compound & symmetry & case & theory & remark & result & expt. \\
\hline
full-Heusler LiPd$_2$Ge & - & neutral germanium on the palladium site, simulation box of 32 atoms & r2SCAN & - & density of states within about 0.4 eV of the Fermi energy 0.344 states/eV per atom & - \\
Y2PtZn & P4/mmm & Ga substituting for Zn, 10% Ga & PBEsol & - & density of states within about 0.4 eV of the Fermi energy 0.597 states/eV per atom & - \\
NbW$_2$MoSe$_8$ & P-6m2 & neutral molybdenum on the tungsten site, simulation box of 36 atoms & r2SCAN & - & density of states within about 0.4 eV of the Fermi energy 0.227 states/eV per atom & - \\
molybdenum mononitride & P6$_3$/mmc & - & LDA & - & density of states within about 0.4 eV of the Fermi energy 0.427 states/eV per atom & - \\
ferrosoferric oxide & I4$_1$/amd & - & r2SCAN & - & density of states within about 0.4 eV of the Fermi energy 0.533 states/eV per atom; spin polarization near the Fermi level -63.74 %; maximum spin magnetic moment on a single atom 3.825 μB & Fe3O4 (Fd-3m): ordered moment 3.82 μB (single crystal, for Fe, 298 K, A (tetrahedral) site, 1.2% Ti, room temperature uncertain) \\
211 MAX phase Ti$_2$AlC & - & neutral vacancy on the titanium sublattice, simulation box of 32 atoms & LDA & - & density of states within about 0.4 eV of the Fermi energy 0.560 states/eV per atom & - \\
Hf$_3$MoW$_2$N$_6$ & P-62m & - & r2SCAN & - & density of states within about 0.4 eV of the Fermi energy 0.335 states/eV per atom; excess enthalpy over a mechanical mixture of P-6m2 HfWN$_2$ and P-6m2 HfMoN$_2$ -1.914 meV atom⁻¹ & - \\
Ti$_3$C$_2$Si & P6$_3$/mmc & - & LAK & - & density of states within about 0.4 eV of the Fermi energy 0.299 states/eV per atom & - \\
TaW2MoS8 & Pmm2 & - & r2SCAN+rVV10 & - & density of states within about 0.4 eV of the Fermi energy 0.199 states/eV per atom & - \\
Nb2STe3 & - & sheet & PBEsol & - & density of states within about 0.4 eV of the Fermi energy 0.700 states/eV per atom & - \\
Mn$_3$Ni$_2$Si & Fd-3m & neutral vacancy on the nickel sublattice, simulation box of 24 atoms & r2SCAN & - & density of states within about 0.4 eV of the Fermi energy 0.429 states/eV per atom; spin polarization near the Fermi level -5.73 %; total magnetization of the cell 45.99 μB; maximum spin magnetic moment on a single atom 3.656 μB & - \\
Y3ScCu4 & Im-3m & Ca substituting for Sc, 1 in 4 & revPBE & - & density of states within about 0.4 eV of the Fermi energy 0.745 states/eV per atom & - \\
TaIrO4 & Pmn21 & - & LDA & - & density of states within about 0.4 eV of the Fermi energy 0.337 states/eV per atom & - \\
HfVO$_4$ & Pmc2$_1$ & - & r2SCAN & - & density of states within about 0.4 eV of the Fermi energy 0.128 states/eV per atom; spin polarization near the Fermi level 99.52 %; maximum spin magnetic moment on a single atom 1.071 μB & - \\
Ni$_4$SiGe$_3$ & Pm & aluminum replacing germanium (site 3 of 3), x_Al = 16.7% & rev-vdW-DF2 & - & density of states within about 0.4 eV of the Fermi energy 0.302 states/eV per atom & - \\
Hf2V2GeSi & P4mm & neutral H interstitial, 24-atom cell & r2SCAN & - & density of states within about 0.4 eV of the Fermi energy 0.398 states/eV per atom & - \\
Ag$_3$In$_2$Sn & P4/mmm & - & AM05 & - & density of states within about 0.4 eV of the Fermi energy 0.366 states/eV per atom & - \\
Li$_2$MnCoAs$_2$ & P-4m2 & - & PBE & doubtful & density of states within about 0.4 eV of the Fermi energy 0.556 states/eV per atom; spin polarization near the Fermi level -3.78 %; maximum spin magnetic moment on a single atom 2.384 μB & - \\
Si$_2$CGe & R3m & antimony replacing silicon (3-fold site), x_Sb = 12.5% & PBEsol & - & density of states within about 0.4 eV of the Fermi energy 0.212 states/eV per atom & - \\
Hf2TiVO8 & Cmm2 & - & MS2 & doubtful & density of states within about 0.4 eV of the Fermi energy 0.054 states/eV per atom; spin polarization near the Fermi level 99.42 % & - \\
Pt3S2Se4 & P-3m1 & neutral S-on-Se antisite (site 2 of 2), 36-atom cell & PBE+D3(BJ) & - & density of states within about 0.4 eV of the Fermi energy 0.216 states/eV per atom & - \\
LiTa2S4 & - & sheet & RPBE & - & density of states within about 0.4 eV of the Fermi energy 0.354 states/eV per atom & - \\
SiSn & P3m1 & neutral silicon on the tin site (next to 4 Sn), simulation box of 24 atoms & PBE & - & density of states within about 0.4 eV of the Fermi energy 0.130 states/eV per atom & - \\
SnSi$_2$Ge$_3$ & P3m1 & bismuth replacing germanium (site 1 of 3), 1 out of 12 & LDA & - & density of states within about 0.4 eV of the Fermi energy 0.152 states/eV per atom & - \\
TiNbCN & P3m1 & boron replacing carbon, x_B = 25% & optB86b-vdW & - & density of states within about 0.4 eV of the Fermi energy 0.716 states/eV per atom & - \\
Ti$_4$MoN$_5$ & C2/m & neutral vacancy on the titanium sublattice (site 2 of 2), simulation box of 30 atoms & PBEsol & - & density of states within about 0.4 eV of the Fermi energy 0.364 states/eV per atom & - \\
TaWO4 & Cmmm & N substituting for O (next to 1 Ta and 2 W), 25% N & PBEsol & doubtful: the cell's symmetry or starting geometry may have kept it from a lower structure & density of states within about 0.4 eV of the Fermi energy 0.495 states/eV per atom & - \\
SnGe & P-3m1 & neutral interstitial boron atom, simulation box of 36 atoms & rev-vdW-DF2 & - & density of states within about 0.4 eV of the Fermi energy 0.449 states/eV per atom & - \\
NiCuAl$_3$ & P-3m1 & - & PBEsol & - & density of states within about 0.4 eV of the Fermi energy 0.200 states/eV per atom & - \\
Pt$_8$Ge$_3$Si$_5$ & Cm & arsenic replacing silicon (next to 6 Pt and 2 Si), x_As = 20% & PBEsol & - & density of states within about 0.4 eV of the Fermi energy 0.305 states/eV per atom & - \\
NbWTe₄ (niobium tungsten telluride) & P-6m2 & neutral Nb vacancy defect, 24 atoms per supercell & rev-vdW-DF2 & - & density of states within about 0.4 eV of the Fermi energy 0.346 states/eV per atom & - \\
Ti$_3$W$_3$Al$_2$C$_4$ & P-3m1 & tantalum replacing titanium (3-fold site), 1 out of 12 & r2SCAN & - & density of states within about 0.4 eV of the Fermi energy 0.339 states/eV per atom & - \\